First-principles data

At the RPBE level, a single C adatom on the Ta(100) surface (remark: not checked against measurements) shows an adatom adsorption energy, E_ads = E(slab+atom) − E(slab) − E(atom) of -8.983 eV.

At the rev-vdW-DF2 level, AlMe2(OiPr) adsorbed on W(110), with half a layer of O in threefold hollows (2×1) (coverage 0.88 per nm², intact) (remark: at best metastable, as a reacted form is lower in r2SCAN+rVV10) shows a shortest bond length between an O atom of the adsorbate and an W atom of the surface of 2.12 angstrom.

According to r2SCAN+rVV10//rev-vdW-DF2, the reaction Co(Me-amd)2* → Co(Me-amd)* + Me-amd* on Co/Si-terminated CoSi(100) precovered with 6.4 Cl per nm² (1.56 nm² cell, Me-amd: N,N'-dimethylacetamidinate) (remark: the same calculation in rev-vdW-DF2 missed its lab check on clean surfaces' barriers; the barrier may be far too high, as the path may not begin at the reactant's lowest pose; no saddle, and the path may rise further; the slab's lower magnetic state isn't used; may be bound too weakly, as this method favours another spin; DFT didn't follow the whole path) has a highest energy on the proposed pathway, relative to the vapor-phase reactant of -2.34 eV.

At the PBEsol ΔSCF on r2SCAN+rVV10 geometries level, an F atom (bonded to Xe) of intact adsorbed XeF2 on hydroxylated monoclinic HfO2(001), with 7.6 bridging OH per nm² (coverage 0.95 per nm²) (remark: its lab check passed, but had no case like this; at best metastable, as a reacted form is lower; less sure, as electrons probably drifted into a level that the hole pulls down) shows a F 1s core-level binding energy (CLBE, from the surface's pre-adsorption vacuum level, aligned to one measured peak) of 690.19 eV.

At the harmonic transition-state theory on r2SCAN+rVV10//rev-vdW-DF2 level, the reaction HfCp2Cl2* → Hf(cyclo[CCHCHCHCH])CpCl2* + H* on Si-terminated HfSi(210) (axes b < c < a) (remark: the same calculation in rev-vdW-DF2 missed its lab check on barriers; an adsorbate's ring lies on the surface, and has nearly left its metal) shows a 300 °C reverse rate constant per site at unit coverages, log10(k/s⁻¹) of 6.3.

At the r2SCAN+rVV10 level, the etch step (*N)(*O)2Si(NH2) + H2O(g) → (*N)(*O)Si(NH2)(OH) + *OH (H2O breaking the Si-O back bond) on amorphous Si2N2O terminated with 1.7 NH2, 3.4 OH and 3.4 NH groups per nm² (at the Si atom initially bonded to two O (1.63, 1.64 Å) and two N (1.71, 1.72 Å), 1.63 Å bond cleaved, 1.18 nm² surface cell) (remark: one patch of a glass that a learned potential made; one site of one small amorphous model; the surface is metastable, as it has a lower form) shows an E_HOMO (slab, before reaction, vs. vacuum) of -5.58 eV and a pre-reaction lowest unoccupied energy level of the slab with respect to vacuum of -1.14 eV.

At the PBE0-D3(BJ) on r2SCAN+rVV10 geometries level, the reaction Al-O + HCl → Al-Cl + H-O of one molecule with one Al-O bond in amorphous phase of Al3O3N (a single 1.7 Å bond, picked for its low product energy, between the attacked Al (bound to 4 O) and the leaving O (bound to 2 Al, bond angle 166°)) (remark: a learned potential made the glass) shows a calculated E_LUMO − E_HOMO at Γ for the starting cell without the molecule of 5.47 eV.

At the LAK ΔSCF on r2SCAN geometries level, an O atom (of a hydroxyl; neighbours Zn at 1.98 Å (which has 4 O), In at 2.21 Å (3 O); H at 0.980 Å; 0.98 Å from the defect) at interstitial H (charge -1; as a hydroxyl; nearest metals Zn at 2.4 Å, In at 2.5 Å, Zn at 2.6 Å, In at 2.8 Å and In at 3.1 Å) in amorphous In-Zn-O with In:Zn = 2:1 (remark: a learned potential made the glass; metals trap two of the electrons, and in HSE06 such forms are almost never as stable as charge +1; includes a lasting rearrangement of the glass; without the cell's charged background, about 0.2 eV higher per unit of positive charge) shows an EB(O 1s) − ⟨EB(O 1s, defect-free film)⟩ of 1.13 eV.